crystal	system	theory	remark	net s spin on the atom (in its PAW sphere) [electrons]	net p spin on the atom (in its PAW sphere) [electrons]	net d spin on the atom (in its PAW sphere) [electrons]
reduced-density amorphous InGaZnO$_4$ (ρ = 4.75 g cm⁻³)	In atom (neighbours O at 2.14, 2.14, 2.15, 2.19, 2.23 and 2.48 Å; nearest metal Ga at 3.09 Å; 3.83 Å from the defect) at an O vacancy holding one H (charge 0; as H on metal; the missing O was bonded to 2 Ga and 1 Zn; nearest metals Zn at 1.7 Å, Ga at 1.7 Å, Ga at 2.7 Å, Ga at 3.6 Å and In at 3.8 Å)	HSE06 on r2SCAN geometries	a learned potential made the glass; it may ionize in a larger cell; this form is never the stable one in HSE06	0.006	0.003	0.001